DFT results

At the RPBE level, anatase (TiO₂) (+1% isotropic strain within the (110) plane) (remark: doubtful) shows a direction-averaged hole mass m_h (harmonic mean) of 1.556 m0. In the lab, unstrained TiO2 (anatase, I41/amd) shows a hole mass of 0.8 m_e.
According to vdW-DF-cx, In1 O3 Sc1 in R32 (remark: doubtful) has a direction-averaged hole mass m_h (harmonic mean) of 1.436 m0.
According to GFN1-xTB (tight binding), C6 Si5 Sn1 in C2 (+1.6% isotropic strain within the (100) plane) has a direction-averaged hole mass m_h (harmonic mean) of 0.812 m0, a strain energy per atom of 7.798 meV atom⁻¹ and an avg. in-plane stress (+ = tension) of 6.615 GPa.
According to DFT (LDA), O2 Zr1 in P4₂/nmc (ε_[110] = +2.4%, uniaxial) (remark: doubtful) has a direction-averaged hole mass m_h (harmonic mean) of 1.350 m0.
According to rev-vdW-DF2, Bi3 Ge1 S7 Sb1 in P3m1 has a direction-averaged hole mass m_h (harmonic mean) of 0.410 m0.
According to r2SCAN+D4, Cd1 F3 K1 in Pm-3m (in the KZnF₃ lattice) (remark: doubtful) has a direction-averaged hole mass m_h (harmonic mean) of 0.825 m0.
According to DFT (PBE), Rb2Au2I3Cl3 in Fmm2 has a direction-averaged hole mass m_h (harmonic mean) of 0.174 m0.
At the r2SCAN+rVV10 level, a sheet of Ge2S3Se shows a direction-averaged hole mass m_h (harmonic mean) of 0.352 m0.
At the DFT (PBEsol) level, Al1 Ga1 In2 S6 in Cm (+3% (010) biaxial strain, out-of-plane dimension fixed) shows a direction-averaged hole mass m_h (harmonic mean) of 0.724 m0, a strain energy per atom of 8.348 meV atom⁻¹ and an avg. in-plane stress (+ = tension) of 2.101 GPa.
At the AM05 level, Ag1 Te1 Tl1 in Pnma shows a direction-averaged hole mass m_h (harmonic mean) of 0.534 m0.
At the DFT (r2SCAN) level, H1 Li1 O6 V2 in R3 shows a direction-averaged hole mass m_h (harmonic mean) of 2.894 m0.
According to DFT (PBE), Fe1 Ga1 O6 Sb2 in R3 (-2% isotropic strain within the (0001) plane) (remark: doubtful: the k-points may have missed a band edge, or a crossing of bands) has a direction-averaged hole mass m_h (harmonic mean) of 2.005 m0.
At the PBE+D4 level, As2 Ga3 P1 in Imm2 shows a direction-averaged hole mass m_h (harmonic mean) of 0.085 m0.
According to DFT (LDA), C3 Ge1 O8 in C2 (ε_[100] = +1%, uniaxial) has a direction-averaged hole mass m_h (harmonic mean) of 1.957 m0.
At the PBEsol+U level, Ag1 Cr1 O2 in C2/m (in the NaCrO₂ lattice) (remark: doubtful) shows a direction-averaged hole mass m_h (harmonic mean) of 1.979 m0.
At the DFT (PBE) level, Mn1 O3 Zr1 in R3c (remark: doubtful) shows a direction-averaged hole mass m_h (harmonic mean) of 6.296 m0.
According to DFT (PBE), K1 Li1 O1 S1 in P3m1 (remark: doubtful) has a direction-averaged hole mass m_h (harmonic mean) of 2.083 m0.
According to DFT (r2SCAN), O5 Sn2 Zn3 in Imm2 has a direction-averaged hole mass m_h (harmonic mean) of 1.028 m0.
At the DFT (PBE) level, In1 Nb1 O6 Pb2 in Amm2 (+1% isotropic strain within the (100) plane) shows a direction-averaged hole mass m_h (harmonic mean) of 0.794 m0, a strain energy per atom of 0.630 meV atom⁻¹ and an avg. in-plane stress (+ = tension) of 0.891 GPa.
According to DFT (PBEsol), Ge1 O4 Zr1 in P2₁/c has a direction-averaged hole mass m_h (harmonic mean) of 1.925 m0.
According to DFT (PBE), MgZnSe2 in Cmmm has a direction-averaged hole mass m_h (harmonic mean) of 0.614 m0, a G_VRH of 12.75 GPa, a Hill-averaged Young's modulus of 35.02 GPa, a Hill-averaged Poisson ratio of 0.374 and a longitudinal sound velocity v_l (polycrystalline) of 4.037 km s⁻¹.
According to DFT (PBE), Ge2 Hf1 O8 Zr1 in Pm has a direction-averaged hole mass m_h (harmonic mean) of 2.812 m0.
According to DFT (r2SCAN), Ga1 O3 Sc1 in Cm (-2.4% isotropic strain within the (010) plane) (remark: doubtful) has a direction-averaged hole mass m_h (harmonic mean) of 1.968 m0 and a strain energy per atom of 14.25 meV atom⁻¹.
According to DFT (PBEsol), Al2 N3 Sc1 in P3m1 (ε_[1-100] = +3%, uniaxial) has a direction-averaged hole mass m_h (harmonic mean) of 2.543 m0, a strain energy per atom of 7.048 meV atom⁻¹ and a tension-positive uniaxial stress of 6.498 GPa.
According to DFT (r2SCAN), C1 Ge1 Si2 in I-42d (+2% isotropic strain within the (001) plane) has a direction-averaged hole mass m_h (harmonic mean) of 0.408 m0 and an avg. in-plane stress (+ = tension) of 4.814 GPa.
According to DFT (PBE), Na3 Nb1 O8 in I-42m (-2% isotropic strain within the (001) plane) has a direction-averaged hole mass m_h (harmonic mean) of 5.720 m0, a strain energy per atom of 4.508 meV atom⁻¹ and an avg. in-plane stress (+ = tension) of -2.704 GPa.
According to DFT (PBEsol), Ba1 Mn1 O3 in R3m (+3% isotropic strain within the (0001) plane) (remark: doubtful) has a direction-averaged hole mass m_h (harmonic mean) of 3.551 m0.
According to DFT (r2SCAN), Nb1 O6 Ta1 Tl2 in P4/mmm (remark: doubtful: the gap is so narrow that the bands may be inverted) has a direction-averaged hole mass m_h (harmonic mean) of 0.475 m0.
According to r2SCAN+rVV10, SrZnF4 in Cmc21 (remark: doubtful) has a direction-averaged hole mass m_h (harmonic mean) of 2.184 m0.
At the DFT (r2SCAN) level, Ba3 Ca1 O9 Ta2 in P6₃/mmc shows a direction-averaged hole mass m_h (harmonic mean) of 2.804 m0.
At the DFT (LDA) level, Mg3 S1 Se2 in P-3m1 (remark: doubtful) shows a direction-averaged hole mass m_h (harmonic mean) of 0.410 m0.
According to DFT (r2SCAN), Hf1 O4 Si1 in P2₁/c has a direction-averaged hole mass m_h (harmonic mean) of 2.031 m0.